Task: estimate the DFT-r2SCAN result for a Zn atom (bonded to 4 O; 3.57 Å from the defect) at an O vacancy (charge 0; the missing O was bonded to 2 In and 2 Zn; nearest metals In at 1.7 Å, Zn at 1.8 Å, In at 2.4 Å, Ga at 3.0 Å and Zn at 3.5 Å) in a-InGaZnO4 (remark: such values missed their lab check; a learned potential made the glass; includes a lasting rearrangement of the glass).
Answer: C_Q(⁶⁷Zn) 17.2 MHz and quadrupolar asymmetry parameter η_Q 0.56